triclinic TlWF6 (No. 2) | r2SCAN+U | effective electron mass at 8° to the [1−10] direction: 9.4 m0 | effective electron mass at 4° to the [110] direction: 14 m0 | electron m* at 9° relative to the a–b plane normal: 20 m0
orthorhombic Rb2NaLiSe2 (No. 72) | r2SCAN+rVV10 | electron effective mass along b: 0.27 m0 | electron effective mass along a: 0.28 m0 | electron mass parallel to the c-axis: 0.29 m0
triclinic SbOF3 (No. 2) | r2SCAN+rVV10 | electron effective mass along a direction 16° from [001]: 0.57 m0 | effective electron mass along a direction 10° from [010]: 0.67 m0 | effective electron mass along a*: 1.0 m0
KEuI3 (Cmcm) | r2SCAN+rVV10 | electron effective mass along a: 0.32 m0 | electron effective mass along b: 0.87 m0 | electron mass parallel to the c-axis: 1.9 m0
Hf2ON2 (P1) | r²SCAN | effective electron mass at 12° to the [111] direction: 0.62 m0 | effective electron mass at 6° to the [01−1] direction: 0.64 m0 | conduction-band effective mass at 9° from the a axis: 0.68 m0
Al11O15N (P1) | r²SCAN | electron mass in a direction 30° away from the perpendicular to the b–c plane: 0.39 m0 | electron effective mass along a direction 48° from [001]: 0.41 m0 | effective electron mass along a direction 40° from [010]: 0.41 m0
goethite (FeO(OH)) (No. 62) | r2SCAN+U | electron effective mass along b: 1.5 m0 | electron mass parallel to the c-axis: 13 m0
C12H9NO3 (P-1) | r2SCAN+rVV10 | electron effective mass along a: 7.3 m0
triclinic C13H16N2O3Pd (No. 2) | r2SCAN+rVV10 | conduction-band effective mass at 6° from the a axis: 2.9 m0 | effective electron mass at 9° to the [111] direction: 13 m0 | effective electron mass at 21° to the [01−1] direction: 22 m0
rhombohedral PuNbO6 (No. 148) | r²SCAN | effective mass of conduction electrons within the a–b plane: 1.3 m0 | electron mass parallel to the c-axis: 1.1 m0
monoclinic Na2TlRuCl8 (No. 10) | r2SCAN+rVV10 | conduction-band effective mass at 21° from the a axis: 21 m0
Rb2Ga2Sb2Se (C2/m) | r2SCAN+rVV10 | electron effective mass along b: 0.12 m0 | electron m* at 8° relative to the a–b plane normal: 0.48 m0 | conduction-band effective mass at 8° from the a axis: 0.79 m0
SrHfF6 (Cmme) | r²SCAN | electron effective mass along a: 6.2 m0 | electron effective mass along b: 7.0 m0 | electron mass parallel to the c-axis: 38 m0
Na4MnGe2Se6 (C2) | r²SCAN | effective electron mass at 6° to the [101] direction: 0.58 m0 | electron effective mass along b: 0.61 m0 | me* along [10−1]: 3.3 m0
HfSnGe2O7 (C2) | r²SCAN | electron effective mass along a direction 22° from [001]: 0.97 m0 | electron effective mass along b: 1.8 m0 | effective electron mass at 5° to the [101] direction: 5.5 m0
trigonal Rb3PuV2O8 (No. 164) | r²SCAN | effective mass of conduction electrons within the a–b plane: 2.9 m0 | electron mass parallel to the c-axis: 9.9 m0
monoclinic Li(H2Se)(SeH) (No. 12) | r2SCAN+rVV10 | electron m* at 8° relative to the a–b plane normal: 0.34 m0 | electron effective mass along b: 0.53 m0 | conduction-band effective mass at 8° from the a axis: 0.64 m0
trigonal SrGeSeO6 (No. 149) | r²SCAN | effective mass of conduction electrons within the a–b plane: 0.57 m0 | electron mass parallel to the c-axis: 0.73 m0
monoclinic Rb2KSnF8 (No. 10) | r²SCAN | electron mass parallel to the c-axis: 3.7 m0
inverse spinel MgGa2O4 (Imma) | r²SCAN | electron effective mass along a: 0.27 m0 | electron mass parallel to the c-axis: 0.29 m0 | electron effective mass along b: 0.31 m0
monoclinic Cs3NaZn2Sn2 (No. 6) | r²SCAN | electron effective mass along b: 0.42 m0 | electron mass in a direction 3° away from the perpendicular to the b–c plane: 0.86 m0 | electron effective mass along a direction 3° from [001]: 5.5 m0
USbS4 (P2/m) | r2SCAN+rVV10 | electron effective mass along a direction 3° from [001]: 4.2 m0 | electron effective mass along b: 13 m0
trigonal SrMg2P2 (No. 164) | r²SCAN | effective mass of conduction electrons within the a–b plane: 0.30 m0 | electron mass parallel to the c-axis: 1.8 m0
triclinic C10H8N2Se (No. 2) | r2SCAN+rVV10 | electron m* at 2° relative to the a–b plane normal: 1.5 m0 | conduction-band effective mass at 16° from the a axis: 2.6 m0 | effective electron mass at 14° to the [110] direction: 7.6 m0